| Formula | Case | Method | Remark | Result |
|---|---|---|---|---|
| amorphous InGaZnO4 (cooled at 3 K/ps) | Ga atom (neighbours O at 1.80, 1.84 and 1.91 Å; H at 1.59 Å; nearest metal Ga at 3.02 Å; 1.59 Å from the defect) at an O vacancy holding one H (charge -1; as H on metal; the missing O was bonded to 2 Ga and 2 Zn; nearest metals Zn at 1.3 Å, Zn at 1.6 Å, Ga at 2.3 Å, In at 2.8 Å and Ga at 3.2 Å) | LAK on r2SCAN geometries | such values missed their lab check; a learned potential made the glass; it may ionize in a larger cell; metals trap two of the electrons, and in HSE06 such forms are almost never as stable as charge +1 | gallium-71 quadrupolar coupling C_Q 20.4 MHz; EFG asymmetry parameter η 0.47 |
| amorphous In-Ga-Zn oxide (In:Ga:Zn = 1:3:2) | Ga atom (bonded to 5 O; 3.72 Å from the defect) at interstitial H (charge -1; as a hydroxyl; nearest metals Ga at 2.4 Å, Zn at 2.5 Å, In at 3.1 Å, Ga at 3.4 Å and Zn at 3.7 Å) | LAK on r2SCAN geometries | such values missed their lab check; a learned potential made the glass; it may ionize in a larger cell; metals trap two of the electrons, and in HSE06 such forms are almost never as stable as charge +1 | gallium-71 quadrupolar coupling C_Q -19.4 MHz |